Calculated properties

When a freestanding 1.05-nm-thick (110)-oriented thin film of AlRh (space group No. 221) (5 atomic layers, with 8 N atoms/nm² adsorbed in an ordered layer on the top face) is calculated with RPBE on rescaled r²SCAN geometries (remark: this method missed its lab check on elements' work functions), the average work function of the top and bottom surfaces is 5.28 eV. We ran RPBE//r²SCAN+rVV10 on the clean Cu(110) surface after uptake of 5.6 Br atoms/nm² (0.72 nm² cell) (remark: r2SCAN+rVV10 missed its lab check on level shifts) and found that its work function is 5.40 eV and its work function change relative to the unmodified surface is 1.10 eV.